AlN (aluminum nitride) [P63mc, hexagonal], periodically ordered alloy containing 1 Sn_Al per 8 Al lattice sites, wurtzite structure, neutral Al7SnN8 supercell, space group Cm, uniaxial tension along [0001], all other stress components relaxed by r2SCAN (remark: the cell distorts with no load, and only one orientation of that was followed) -> transverse strain (along [-12-10], at 1% tensile strain) -0.2 %, transverse strain (along [-12-10], at 2.5% tensile strain) -0.4 %, transverse strain (along [-12-10], at 5% tensile strain) -0.6 %, transverse strain (along [-12-10], at 7.5% tensile strain) -0.8 %, transverse strain (along [-12-10], at 10% tensile strain) -1.1 %, transverse strain (along [-12-10], at 11.2% tensile strain) -1.1 %
quartz-type germanium dioxide, (N_O + N_O) complex, -1 charge state, S = 1/2, symmetry close to C1 by HSE06 (remark: this charge is never the stable one) -> net spin on all the Ge atoms 0.01 electrons, net spin on all the N atoms 0.95 electrons, net spin on all the O atoms 0.04 electrons